* S<sub>6</sub>SeSn<sub>2</sub>TeW<sub>2</sub> (space group #156): rVV10 density of states within about 0.4 eV of the Fermi energy 0.328 states/eV per atom
* NbTe<sub>4</sub>W (space group #187), ε_[1-100] = +3%, uniaxial: PBE density of states within about 0.2 eV of the Fermi energy 0.551 states/eV per atom
* N<sub>5</sub>Nb<sub>2</sub>Ti<sub>3</sub> (space group #166), at 12 GPa: LDA relative change in volume ΔV/V<sub>0</sub> -3.327 %
* AgC<sub>2</sub>Li<sub>3</sub>O<sub>6</sub> (space group #12), at 12 GPa: PBE mean atomic volume 9 Å3/atom
* LiSi<sub>2</sub> (space group #164): MACE-MPA-0 (machine-learned potential) formation enthalpy 0.0 eV/atom
* Al<sub>4</sub>SSe<sub>3</sub> (space group #156), (0001) biaxial strain, ε<sub>∥</sub> = -1.5%, ε<sub>⊥</sub> = 0: PET-OMAD-S+D3(BJ) (machine-learned potential) frequency of the lowest Γ-point optical mode (negative values denote imaginary frequencies) 32.73 cm-1
* AlB<sub>5</sub>In<sub>2</sub>N<sub>8</sub> (space group #156), biaxially strained by +1% in the (0001) plane: PBE mean atomic volume 9 Å3/atom
* Cd4SnSiO8 (space group I-4): PBEsol volumetric mass density 5.869 g/cc, mean nearest-neighbour distance 1.921 angstrom, unit-cell parameter a 7.661 angstrom, c-axis length 6.984 angstrom, Cd-site bond length averaged over the 4 nearest neighbours 2.207 angstrom
* InBNSb (space group P3m1), +2.4% biaxial strain in the (0001) plane: r2SCAN mean atomic volume 18 Å3/atom
* O<sub>6</sub>PbSrTi<sub>2</sub> (space group #123), biaxially strained by -2% in the (001) plane: r2SCAN (remark: doubtful) electron effective mass 0.66 m₀
* Cs2LiAsBr6 (space group No. 123): PBE density of states within about 0.2 eV of the Fermi energy 0.220 states/eV per atom
* In<sub>2</sub>SSe (space group #160), biaxially strained by +1.5% in the (0001) plane: PET-OMAD-S+D3(BJ) (machine-learned potential) mean atomic volume 26 Å3/atom
* α-H<sub>2</sub>LiN, biaxially strained by -1.5% in the (110) plane: HSE06@PBE calculated minimum direct band gap 5.066 eV
* As<sub>2</sub>OSi<sub>2</sub> (space group #36), biaxially strained by -1.5% in the (100) plane: PBEsol mean atomic volume 19 Å3/atom
* Al<sub>2</sub>InSb<sub>3</sub> (space group #156): GW (G₀W₀@LDA) calculated bandgap energy 1.0 eV
* CdTeMoO6, isolated sheet, +0.5% in-plane biaxial strain: PET-OMat-S+D3(BJ) (machine-learned potential) strain energy E<sub>s</sub> 0.360 meV per atom, mean in-plane 2D stress (positive = tensile) 0.732 N/m